rev-vdW-DF2//r2SCAN+rVV10 run on ZnEt2 adsorbed on GaN(0001), with H on three in four of the top Ga atoms, coverage 0.95 per nm², reacted: split into ZnC2H5 (on H) and C2H5 (on Ga), 1 Zn-C bond opened (remark: not checked against measurements; the slab has an unscreened polarization field; other products may be lower) finished: reactive adsorption energy from the gas (negative if exothermic) = -1.89 eV
r2SCAN+rVV10 run on Hf(NEtMe)4 adsorbed on bare Ti(0001), coverage 0.64 per nm², reacted: split into HfC12H30N4 (on Ti) and 2 × H (on Ti), 3 C-H bonds opened and 1 Hf-H and 1 Hf-C bonds formed (remark: this method missed its lab check; the slab's magnetism is unchecked; the slab's magnetism is probably much exaggerated; other products may be lower) finished: reactive adsorption energy from the gas (negative if exothermic) = -6.74 eV
rev-vdW-DF2 run on AsH3 adsorbed on bare Ta(110), coverage 0.81 per nm², reacted: split into As (on Ta) and 3 × H (on Ta), 3 As-H bonds opened (remark: the same calculation in r2SCAN+rVV10 missed its lab check) finished: reactive adsorption energy from the gas (negative if exothermic) = -5.61 eV
RPBE-D3//r2SCAN+rVV10 run on XeF2 adsorbed on bare rutile TiO2(110), coverage 0.87 per nm², reacted: split into Xe (on Ti) and 2 × F (on Ti), 2 Xe-F bonds opened (remark: not checked against measurements; depends on the slab's thickness; other products may be lower) finished: reactive adsorption energy from the gas (negative if exothermic) = -1.80 eV